mBEEF run on SrRu2O6(10-11) [P6_3/mcm], film thickness 4.1 Å finished: CBM depth below vacuum = 5.85 eV
r2SCAN+D3(BJ) run on TiSnS4 [P-3m1], Al-for-Ti substitution (AlTi), doped with 12.5% aluminum (remark: doubtful) finished: cell spin magnetic moment = 0.996 Bohr magnetons
SevenNet-l3i5 (machine-learned potential) run on Mg5Ag6Al [C2/m], neutral Al antisite on the Ag site (AlAg) (next to 6 Ag, 1 Al and 7 Mg), 24-atom supercell, referenced to the pure elements finished: energy of formation = 0.51 eV
r2SCAN run on TiMoPd6 [Pmm2], neutral Mo vacancy (VMo), supercell of 32 atoms finished: average displacement of first-nearest-neighbor atoms away from the defect site = 0.002 Å, maximum displacement of a host atom from its unrelaxed position = 0.042 Å
PBEsol run on Ta2V3Mo [R-3m], neutral Mo-on-V antisite, 24-atom cell, from the pure elements finished: energy of formation = 0.10 eV
PBEsol run on EuZnSbF, (100)-oriented film, roughly 8 Å in thickness, outermost Sb sites occupied by Bi finished: spin polarisation near the Fermi level = 89.24 %, largest local spin magnetic moment μ_spin = 6.728 Bohr magnetons
MACE-MPA-0 (machine-learned potential) run on Nb4AlB [P4/mcc] finished: bulk modulus K = 199 GPa
PET-OMAD-S (machine-learned potential) run on Pd5S2(001) [C2/c], film thickness 8.0 Å finished: surface energy γ = 0.88 J/m²
PET-MAD-S 1.6 (machine-learned potential) run on Ag3Cu2Al3 [R3m] finished: lowest ω_opt(Γ) (< 0 if imaginary) = 39.72 cm⁻¹
r2SCAN+rVV10 run on hexagonal GST147 [P-3m1], Pd-for-Sb substitution (PdSb) (site 2 of 2), 1 in every 16 substituted (remark: doubtful: the moment doesn't fit the electron count, so bands are partly filled on this k-mesh) finished: cell spin magnetic moment = 1.199 Bohr magnetons, largest local spin magnetic moment μ_spin = 0.429 Bohr magnetons
PBEsol run on Fe2PdNi6, (001) film, about 7 Å thick (on the ordered crystal's own axes) finished: computed band gap = 0.00 eV
WC run on NiSi2P3(100) [Imm2], film thickness 5.2 Å finished: computed band gap = 0.00 eV
PBEsol run on ordered In0.75Al0.25Sb [P3m1], neutral In antisite on the Al site (InAl), 32-atom supercell, referenced to the pure elements finished: energy of formation = 0.00 eV
HSE06 run on Fr3KBr4 [Cmmm] finished: volume = 48.8 A^3/atom
rSCAN run on YInSe3 [P3m1] finished: mh* (harmonic average over directions) = 0.558 m0
r2SCAN run on Ti3Ta2Ru4Co(110) [P4mm], film thickness 6.4 Å finished: ⟨dNN⟩ = 2.586 Å, distance between the top and bottom atomic planes of the slab = 4.597 Å, shortest interatomic contact = 2.367 Å
HSEsol run on InSnBi(100) [I4mm], film thickness 5.4 Å (remark: doubtful) finished: work function = 3.89 eV
HSE06 run on NaTbS2(11-20) [R-3m], film thickness 7.9 Å finished: ionization potential = 5.41 eV
rev-vdW-DF2 run on Pt4SSe3Te4 [Pm], neutral Pt antisite on the Te site (PtTe) (site 3 of 4), 24-atom supercell, referenced to the pure elements finished: energy of formation = 1.29 eV
HSEsol run on Hf2CSn [R3m], (11-20) surface, 8.2 Å film finished: computed band gap = 0.00 eV
PBEsol run on Rb2SiH5F [I4mm], (100) surface, 8.6 Å film finished: CBM depth below vacuum = 1.76 eV
PBEsol run on EuHgPb(10-10) [P6_3mc], film thickness 12.9 Å finished: net spin moment = 2.37 Bohr magnetons per atom
r2SCAN+D4 run on CsK2Br3(010) [Immm], film thickness 13.7 Å finished: surface energy γ = 0.12 J/m²
PBEsol run on Hf5Nb3CN7 [Pm], neutral C interstitial, 32-atom cell finished: N(E) within ~0.4 eV of EF = 0.338 states/eV per atom
PBEsol run on ordered SrSe0.75Te0.25 [Pmmm] finished: bulk modulus K = 42 GPa
r2SCAN+SOC run on Pt3CuAl2 [P4/mmm] finished: N(E) within ~0.4 eV of EF = 0.292 states/eV per atom
PBEsol run on CaPt3PdB [P6/mmm], Sr-for-Ca substitution (SrCa) (18-fold site), doped with 16.7% strontium finished: N(E) within ~0.4 eV of EF = 0.439 states/eV per atom
DSH run on monoclinic lanthanum monosilicate, vanadium-for-Si substitution, 1 in every 4 substituted finished: computed largest spacing between adjacent energy levels near the Fermi level = 5.955 eV, computed gap between the highest occupied and lowest unoccupied levels = 5.955 eV, cell spin magnetic moment = 1 Bohr magnetons, largest local spin magnetic moment μ_spin = 0.790 Bohr magnetons; vs measured: La2SiO5 (P21/c): optical gap 4.94 eV (undoped, indirect-allowed Tauc plot, diffuse reflectance)
r2SCAN run on Mo2CrMn3 [R-3m], vanadium-for-Cr substitution, 1 in every 4 substituted finished: N(E) within ~0.4 eV of EF = 1.260 states/eV per atom
PBEsol run on SrHf2N3 [C2/m], P-for-N substitution (PN) (4-fold site), 1 in every 15 substituted finished: N(E) within ~0.4 eV of EF = 0.263 states/eV per atom
PBEsol run on WRuO4 [Cmmm] finished: N(E) within ~0.2 eV of EF = 0.464 states/eV per atom
LDA run on HfSn2GeO8 [P-4m2], N-for-O substitution (NO) (next to 1 Hf and 2 Sn), 1 in every 16 substituted (remark: doubtful) finished: computed largest spacing between adjacent energy levels near the Fermi level = 0.864 eV